Simulation summary

NaFeS2 (I-42d, #122), at the lattice parameters of AgFeS2 by r²SCAN -> magnetic moment per atom 0.00 μ_B/atom